First-principles data

| Crystal | Symmetry | System | Functional | Remark | Formation energy [eV] |
|---|---|---|---|---|---|
| AgAu4Pd3Sn8 | P-3m1, #164 | neutral Ag on the Au site (AgAu) (next to 2 Pd and 6 Sn), 48-atom supercell, referenced to the pure elements | r2SCAN | - | 0.50 |
| Y5Ni2Bi | Fmmm | neutral Ni interstitial, 32-atom cell, from the pure elements | HSE06 | doubtful: it includes the strain energy of another functional's geometry | 0.22 |
| Cu2PdY3 | P4/mmm, #123 | neutral vacant Y site (VY) (next to 4 Cu and 4 Pd), 24-atom supercell, referenced to the pure elements | AM05 | doubtful: it includes the strain energy of another functional's geometry | 2.35 |
| Co10HfLa | Pmmm, #47 | neutral vacant Co site (VCo) (site 3 of 5), 24-atom supercell, referenced to the pure elements | r²SCAN+rVV10 | doubtful: it includes the strain energy of another functional's geometry | 1.57 |
| InGa3P3Sb | Pm | neutral In-on-P antisite (next to 4 Ga), 32-atom cell, from the pure elements | LDA | doubtful: it includes the strain energy of another functional's geometry | 1.54 |
| yttrium monocarbide (YC) | C2/m, #12 | neutral H interstitial defect (H_i), 24-atom supercell, C-rich conditions | PBEsol | - | -1.13 |
| SrInBi2 | P4/mmm | neutral Sr interstitial, 32-atom cell, from the pure elements | r²SCAN-L | doubtful: it includes the strain energy of another functional's geometry | -0.50 |
| Al5Ti2 | I4/mmm, #139 | neutral Al on the Ti site (AlTi), 35-atom supercell, Ti-rich conditions | OFR2 | doubtful: it includes the strain energy of another functional's geometry | -0.25 |